- OH-terminated amorphous Al2O3 (7.2 OH nm⁻²), Mo(CO)6 adsorbed on a full inhibitor layer of pivalic acid (bound by tBuCOOH + OH* → C5H9O2* + H2O; 3.6 per nm²), lateral cell area: 1.11 nm²: HSE06-D3(BJ)//r2SCAN+rVV10 (remark: not checked against measurements; one patch of a glass that a learned potential made; the slab has a lower form) molecular adsorption energy (negative if bound) -0.40 eV